Simulation summary

Calculations on Cs2Cu(SeO4)2 [P-1, triclinic] with r2SCAN yield a formation energy of -1.17 eV per atom.
Calculations on Zr5Co [Cm, monoclinic] with r2SCAN yield a formation energy of -0.02 eV per atom.
Calculations on C12H8Br2O [Ccc2, orthorhombic] with r²SCAN+rVV10 yield a formation energy of -0.03 eV per atom.
Calculations on Cs2KTlF6 [C2/m, monoclinic] with r2SCAN yield a formation energy of -2.69 eV per atom.
Calculations on Mg3Zr [P4/mmm] with r2SCAN yield a formation energy of 0.00 eV per atom.
Calculations on Pt2RhSn [P4/mmm, tetragonal] with r2SCAN yield a formation energy of -0.38 eV per atom.
Calculations on YZrNi4 [F-43m, cubic] with r2SCAN yield a formation energy of -0.34 eV per atom.
Calculations on C12H12Cl4Cu2N6 [C2/c, monoclinic] with r²SCAN+rVV10 yield a formation energy of -0.18 eV per atom.
Calculations on Tl2YInBr6 [R3] with r²SCAN+rVV10 yield a formation energy of -1.35 eV per atom.
With r2SCAN, we obtain for TiNb3Mn4 [P4/mmm, tetragonal] a formation energy of -0.01 eV per atom.
With r2SCAN, we obtain for RbClF6 [R-3, rhombohedral] a formation energy of -1.28 eV per atom.
Calculations on CsDyMnCl6 [P312, trigonal] with r²SCAN+U+rVV10 yield a formation energy of -2.23 eV per atom.
Calculations on Co3Rh2Se8 [C2/m] with r2SCAN yield a formation energy of -0.39 eV per atom.
Calculations on RbSbF5 [P1, triclinic] with r2SCAN yield a formation energy of -2.74 eV per atom.
With r2SCAN, we obtain for Zr2Ir3Si4 [Cmce] a formation energy of -0.99 eV per atom.
With r2SCAN, we obtain for AuRhS2 [P2/c, monoclinic] a formation energy of -0.45 eV per atom.
Calculations on C7H8CuN4S2 [P-1, triclinic] with r²SCAN+rVV10 yield a formation energy of -0.01 eV per atom.
Calculations on AgAuTe2Se2 [P2/c, monoclinic] with r²SCAN+rVV10 yield a formation energy of -0.08 eV per atom.
Calculations on NaZn2AlTe4 [I-42m, tetragonal] with r²SCAN+rVV10 yield a formation energy of -0.61 eV per atom.
With r²SCAN+rVV10, we obtain for ZrTeSe [P63mc, hexagonal] a formation energy of -1.30 eV per atom.
Calculations on NbW3Mo6 [P21/m] with r2SCAN yield a formation energy of -0.04 eV per atom.
Calculations on CsHgPuTe3 [P21/m, monoclinic] with r²SCAN+rVV10 yield a formation energy of -1.03 eV per atom.
Calculations on LiScHfS4 [Imma, orthorhombic] with r2SCAN yield a formation energy of -1.94 eV per atom.
With r²SCAN+rVV10, we obtain for Ca4GeI4 [C2/m, monoclinic] a formation energy of -1.50 eV per atom.
Calculations on KCuTiS3 [P21/m] with r2SCAN yield a formation energy of -1.31 eV per atom.
Calculations on MgRh2Bi [P4/mmm, tetragonal] with r2SCAN yield a formation energy of -0.30 eV per atom.
Calculations on Er-124 (Ba2ErCu4O8) with r2SCAN yield a formation energy of -1.91 eV per atom.
With r²SCAN+U, we obtain for Cs3V4O8(TeO3)2Cl [Pnnm, orthorhombic] a formation energy of -2.13 eV per atom.
Calculations on ZnVP2O7 [P-1, triclinic] with r²SCAN+U yield a formation energy of -2.37 eV per atom.
Calculations on KTl2In3Cl6 [C2/m, monoclinic] with r²SCAN+rVV10 yield a formation energy of -1.23 eV per atom.
With r2SCAN, we obtain for Ti3TaRu4 [I4/mmm] a formation energy of -0.74 eV per atom.
With r²SCAN+rVV10, we obtain for YSc5Sb6 [C2/m, monoclinic] a formation energy of -1.17 eV per atom.